| crystal | space group | case | theory | isotropic ¹³C hyperfine coupling a [MHz] | axial ¹³C hyperfine coupling b (A∥ = a + 2b) [MHz] | net spin on the atom (in its Voronoi cell) [electrons] | net s spin on the atom (in its PAW sphere) [electrons] | net p spin on the atom (in its PAW sphere) [electrons] |
|---|---|---|---|---|---|---|---|---|
| 4H-silicon carbide | P6_3mc | defect pair of a carbon-on-silicon antisite and a carbon-on-silicon antisite, 4H polytype, charge +1, spin 1/2, on the quasi-cubic site of Si and the quasi-cubic site of Si, about C1 symmetry, nucleus: C with 1 C at 1.56 Å and 2 Si at 1.90 to 1.91 Å, with the most spin | HSE06 | 96.2 | 62.4 | 0.689 | 0.026 | 0.351 |